(100)-oriented Si slab with a 2×1 reconstruction and every dimer atom singly terminated by F, one impact of a neutral 35 eV Ar atom, incident along the normal, on a line that passes 1.31 Å from Si 2.5 Å below the top and 0.63 Å from Si 3.9 Å below the top, slab at 0 K, at the moment of the greatest force on the projectile by PBEsol on r2SCAN geometries (remark: not checked against measurements; one trajectory, not a mean) → system potential energy measured from that of the unperturbed target and the free projectile 17.20 eV